DFT (PBEsol) gives rutile HfO$_2$ (remark: doubtful) a cell parameter a of 4.830 Å and an average distance from the Hf site to its 6 nearest neighbors of 2.085 Å.
DFT (PBEsol) predicts that monoclinic TiGeSi in C2/c, No. 15 has a cell parameter a of 4.882 Å, a cell length b of 8.366 Å, a unit-cell parameter c of 4.953 Å, a density of 5.604 g/cm^3, an avg. NN distance r$_{NN}$ of 2.565 Å and a ∠(a, c) of the conventional cell of 119.5 degrees.
PBE+D3(BJ) predicts that orthorhombic AuBiCl$_4$ in Cmmm, No. 65 (at 3 GPa) has a cell parameter a of 8.684 Å, a cell length b of 9.203 Å, a unit-cell parameter c of 3.963 Å, a density of 5.744 g/cm^3, an avg. NN distance r$_{NN}$ of 2.648 Å and a minimum distance from Au to its nearest neighbors of 2.599 Å.
Experiment gives GeTe (R3m) a = 4.17, c = 10.71 Å (rhombohedral) and a density of 6.2 g/cm³ (approximate). DFT (PBE) predicts that rhombohedral GeTe has a cell parameter a of 4.227 Å, a unit-cell parameter c of 10.92 Å, a density of 5.905 g/cm^3 and an avg. NN distance r$_{NN}$ of 2.851 Å.
DFT (PBEsol) predicts that Mg3Zn2O5 in C2/m has a cell parameter a of 9.941 Å, a cell length b of 2.998 Å, a unit-cell parameter c of 7.328 Å, a density of 4.957 g/cm^3, an avg. NN distance r$_{NN}$ of 2.106 Å and a ∠(a, c) of the conventional cell of 119.5 degrees.
DFT (PBEsol) gives HfTiGe2O8 in Pm a cell parameter a of 6.004 Å, a cell length b of 3.776 Å, a unit-cell parameter c of 8.905 Å, a density of 4.109 g/cm^3, an avg. NN distance r$_{NN}$ of 1.814 Å and a ∠(a, c) of the conventional cell of 90.06 degrees.
DFT (PBEsol) gives tetragonal Ta$_2$Si$_3$C$_5$ in I$\bar{4}$m2, No. 119 a cell parameter a of 3.186 Å, a unit-cell parameter c of 23.36 Å, a density of 7.089 g/cm^3, an avg. NN distance r$_{NN}$ of 1.944 Å, a minimum distance from Ta to its nearest neighbors of 2.062 Å and a largest Ta–ligand distance in the first coordination shell of 2.075 Å.
DFT (r2SCAN) gives monoclinic Ti$_5$C$_2$N$_3$ in C2/m, No. 12 (+1% biaxial strain in the (001) plane) a cell parameter a of 9.663 Å, a cell length b of 4.310 Å, a unit-cell parameter c of 6.777 Å, a density of 5.114 g/cm^3, an avg. NN distance r$_{NN}$ of 2.118 Å and a minimum distance from C to its nearest neighbors of 2.103 Å.
PBE+U gives monoclinic MnSb$_2$F$_8$ in P2$_1$/c, No. 14 a cell parameter a of 6.125 Å, a cell length b of 5.577 Å, a unit-cell parameter c of 12.18 Å and a ∠(a, c) of the conventional cell of 110.9 degrees.
PBE+D3(BJ) predicts that trigonal NbWSSe$_3$ in P3m1, No. 156 (-1% biaxial strain in the (0001) plane) has a cell parameter a of 3.278 Å, a unit-cell parameter c of 12.56 Å, a density of 7.753 g/cm^3, an avg. NN distance r$_{NN}$ of 2.516 Å, a minimum distance from Se to its nearest neighbors of 2.544 Å and a largest Se–ligand distance in the first coordination shell of 2.569 Å.
DFT (PBE) gives SnGe3O8 in Pmmm (+1.5% biaxial strain in the (001) plane) a cell parameter a of 3.040 Å, a cell length b of 6.557 Å, a unit-cell parameter c of 6.485 Å, a density of 5.969 g/cm^3, an avg. NN distance r$_{NN}$ of 1.950 Å and a minimum distance from Ge to its nearest neighbors of 1.915 Å.
DFT (PBEsol) predicts that La3YO6 in Cm (-2% biaxial strain in the (001) plane) has a cell parameter a of 13.35 Å, a cell length b of 3.781 Å, a unit-cell parameter c of 6.741 Å, a density of 6.734 g/cm^3, an avg. NN distance r$_{NN}$ of 2.313 Å and a minimum distance from Y to its nearest neighbors of 2.210 Å.